DFT results

[r2SCAN+rVV10] otherwise H-covered Si(001)-2×1, with its top layer of Ge, reaction SnH2* → Sn* + H2(g) (elimination from an adsorbed fragment; the group's H leaves with one of its own H atoms) bridging the two atoms of one dimer (Ge and Ge), 2.36 nm² cell (remark: its k-points omit Γ, so the gap may be too wide): E_HOMO (slab, vs. vacuum, before reaction) = -5.07 eV, vacuum-referenced LUMO level of the slab prior to the reaction = -3.19 eV, position of the slab's highest filled level on the vacuum scale following the reaction and release of any volatile product = -4.77 eV, slab LUMO energy relative to vacuum after the reaction step (any gaseous product removed) = -3.79 eV
[r2SCAN+rVV10] hydroxylated α-cristobalite SiO2(101) (4.9 OH/nm², single silanols), etch step (*O)3Si(CH3) + Cl(g) → (*O)3Si(CH2•) + HCl(g) (Cl• taking H), 1.63 nm² supercell: highest occupied orbital energy ε_HOMO of the slab relative to E_vac (post-step, any volatile product removed) = -6.41 eV, lowest unoccupied energy level of the slab relative to vacuum after the reaction step and removal of any gaseous product = -3.18 eV, Δμ_⊥ per cell (outward positive, post-step minus pre-step surface, any gas product gone) = 0.00 e Å
[r2SCAN+rVV10] β-Si3N4(0001) with 6.0 NH2 and 6.0 NH per nm², reaction B-N-H* + AlMe3 → B-N-AlMe2* + CH4 (next cycle's ligand exchange; following N-H* + BCl3 → N-BCl2* + HCl and then N-BCl2* + NH3 → N-BCl(NH2)* + HCl and then N-BCl(NH2)* + NH3 → N-B(NH2)2* + HCl; the grafted B is bonded to one NH of the surface), 1.50 nm² cell: E_HOMO (slab, vs. vacuum, before reaction) = -4.30 eV, vacuum-referenced LUMO level of the slab prior to the reaction = -0.56 eV, outward dipole change Δμ per cell (TS − initial surface) = -0.29 e Å
[r2SCAN+rVV10] otherwise hydrogen-terminated 4H-SiC(11-20) surface, reaction F* + H* → HF(g) (recombinative desorption) at two bonded surface atoms (Si-F and C-H), 1.07 nm² surface cell (remark: its k-points omit Γ, so the gap may be too wide): E_HOMO (slab, vs. vacuum, before reaction) = -5.77 eV, vacuum-referenced LUMO level of the slab prior to the reaction = -1.81 eV, position of the slab's highest filled level on the vacuum scale following the reaction and release of any volatile product = -5.06 eV
[r2SCAN+rVV10] bare C-type (bixbyite) Y2O3(111), etch step *OH + *OH → *O + H2O(g) (H2O forming from OH and a neighbouring OH; once the site has reacted with 2 HBr), 1.94 nm² supercell (remark: the initial surface may have a lower form): HOMO level of the slab before the etch step (E_vac = 0) = -5.91 eV, E_LUMO − E_vac of the slab before reaction = -2.38 eV
[r2SCAN+rVV10] hydroxylated monoclinic HfO2(001), with 7.6 bridging OH per nm², reaction O-H* + O-AlMe(OiPr)* → (O)2Al(OiPr)* + CH4 (later ligand exchange; following O-H* + AlMe2(OiPr) → O-AlMe(OiPr)* + CH4; the grafted Al is bonded to two O and one OH of the surface), 1.06 nm² surface cell: position of the slab's highest filled level on the vacuum scale following the reaction and release of any volatile product = -6.59 eV, slab LUMO energy relative to vacuum after the reaction step (any gaseous product removed) = -1.83 eV, outward dipole of the supercell after the reaction and removal of any gaseous by-product, minus that of the pre-reaction surface = 0.22 e Å
[r2SCAN+rVV10] adsorbate-free α-Al2O3(1-102), etch step *AlF + HF(g) → *AlF-F + H (on 1 O), where F is shared with Al (HF splitting its H-F bond; once the site has reacted with 1 HF), 1.22 nm² supercell: HOMO level of the slab before the etch step (E_vac = 0) = -6.79 eV, E_LUMO − E_vac of the slab before reaction = -2.07 eV, highest occupied orbital energy ε_HOMO of the slab relative to E_vac (post-step, any volatile product removed) = -6.67 eV, lowest unoccupied energy level of the slab relative to vacuum after the reaction step and removal of any gaseous product = -2.00 eV
[r2SCAN+rVV10] clean (110) facet of In0.5Ga0.5As, etch step *AsH + HBr(g) → Br (on 1 In) + *AsH-H (HBr splitting its H-Br bond; once the site has reacted with 1 HBr), 1.46 nm² supercell (remark: its k-points omit Γ, so the gap may be too wide; the alloy is an ordered stand-in): HOMO level of the slab before the etch step (E_vac = 0) = -5.61 eV, E_LUMO − E_vac of the slab before reaction = -3.97 eV
[r2SCAN+rVV10] amorphous InGaZnO4 with 6.9 OH per nm², reaction O-H* + Zr(NEtMe)4 → O-Zr(NEtMe)3* + HNEtMe (first ligand exchange), 1.16 nm² cell (remark: one patch of a glass that a learned potential made): E_HOMO (slab, vs. vacuum, before reaction) = -5.86 eV, vacuum-referenced LUMO level of the slab prior to the reaction = -4.00 eV
[r2SCAN+rVV10] Si(100)-(2×1), with one H on each dimer atom, etch step (*Si)2(*SiH)Si• + CH2F2(g) → (*Si)2(*SiH)SiF + CH2F(g) (the dangling bond taking F from CH2F2), 1.18 nm² cell (remark: its k-points omit Γ, so the gap may be too wide): HOMO level of the slab before the etch step (E_vac = 0) = -5.10 eV, E_LUMO − E_vac of the slab before reaction = -3.97 eV, highest occupied orbital energy ε_HOMO of the slab relative to E_vac (post-step, any volatile product removed) = -5.44 eV
[r2SCAN+rVV10] Ge(100)-(2×1):F with one F per dimer atom, etch step (*Ge)2(*GeF)GeF + H2O(g) → (*Ge)2GeF(OH) + *GeHF (H2O breaking the Ge-Ge dimer bond), 1.28 nm² supercell (remark: its k-points omit Γ, so the gap may be too wide): HOMO level of the slab before the etch step (E_vac = 0) = -7.30 eV, E_LUMO − E_vac of the slab before reaction = -5.94 eV
[r2SCAN+rVV10] otherwise clean AlN(10-10) surface, reaction GaCl2* + H* → GaCl* + HCl(g) (elimination from an adsorbed fragment; the group's Cl leaves with the other site's H) at two bonded surface atoms (Al-H and N-GaCl2), 1.23 nm² surface cell (remark: its k-points omit Γ, so the gap may be too wide; the surface rearranged as it relaxed): E_HOMO (slab, vs. vacuum, before reaction) = -5.82 eV, vacuum-referenced LUMO level of the slab prior to the reaction = -2.93 eV, position of the slab's highest filled level on the vacuum scale following the reaction and release of any volatile product = -5.92 eV, slab LUMO energy relative to vacuum after the reaction step (any gaseous product removed) = -2.93 eV
[r2SCAN+rVV10] a-Ta2O5 with 4.7 surface OH sites per nm², etch step HCl(g) → Cl (held as an anion, near the surface but with no covalent bond to it) + H (on 1 O) (HCl splitting its H-Cl bond, starting over Ta and O), 1.27 nm² supercell (remark: one patch of a glass that a learned potential made; the surface is metastable, as it has a lower form): HOMO level of the slab before the etch step (E_vac = 0) = -6.64 eV, E_LUMO − E_vac of the slab before reaction = -2.91 eV, change in outward dipole moment per cell from the initial surface to the adsorbed products = -0.64 e Å
[r2SCAN+rVV10] clean rutile-type SnO2(110), etch step PF3(g) → F (on 1 Sn) + PF2 (on 1 O and 1 Sn) (PF3 breaking its P-F bond), 1.29 nm² supercell (remark: sensitive to the slab's thickness): HOMO level of the slab before the etch step (E_vac = 0) = -7.83 eV, E_LUMO − E_vac of the slab before reaction = -6.43 eV, dipole change Δμ per cell along the outward surface normal (TS minus starting surface) = -0.04 e Å
[r2SCAN+rVV10] otherwise hydrogen-covered Al0.5Ga0.5N(0001) surface, reaction NH2* + H* → NH3(g) (recombinative desorption) at two neighbouring top atoms (Ga-NH2 and Ga-H), θ(H) = 3/4 of atop sites, 1.02 nm² surface cell (remark: its k-points omit Γ, so the gap may be too wide; one random arrangement of the alloy; the surface rearranged as it relaxed): position of the slab's highest filled level on the vacuum scale following the reaction and release of any volatile product = -5.71 eV, slab LUMO energy relative to vacuum after the reaction step (any gaseous product removed) = -4.20 eV
[r2SCAN+rVV10] unpassivated hexagonal La2O3(0001), etch step HCl(g) → Cl (on 2 La) + H (on 1 O), with the surface's La-O formed (HCl splitting its H-Cl bond, starting over La and O), 1.20 nm² supercell: HOMO level of the slab before the etch step (E_vac = 0) = -5.80 eV, E_LUMO − E_vac of the slab before reaction = -1.34 eV, change in outward dipole moment per cell from the initial surface to the adsorbed products = -0.29 e Å
[r2SCAN+rVV10] pristine β-Ga2O3(010), etch step *GaCl2 + HCl(g) → *GaCl2-Cl + H (on 1 O), where Cl is shared with Ga (HCl splitting its H-Cl bond; once the site has reacted with 2 HCl), 1.37 nm² supercell (remark: the surface is metastable, as it has a lower form): HOMO level of the slab before the etch step (E_vac = 0) = -6.51 eV, E_LUMO − E_vac of the slab before reaction = -4.61 eV
[r2SCAN+rVV10] clean (111) facet of Cu2O, etch step SOCl2(g) → Cl (on 1 Cu) + SOCl (on 3 Cu), with the surface's Cu-Cu and Cu-Cu formed, and Cu-Cu, Cu-Cu, Cu-Cu and Cu-Cu parted (SOCl2 breaking its S-Cl bond), 1.24 nm² supercell (remark: the surface is metastable, as it has a lower form): HOMO level of the slab before the etch step (E_vac = 0) = -5.19 eV, E_LUMO − E_vac of the slab before reaction = -4.31 eV, change in outward dipole moment per cell from the initial surface to the adsorbed products = -0.26 e Å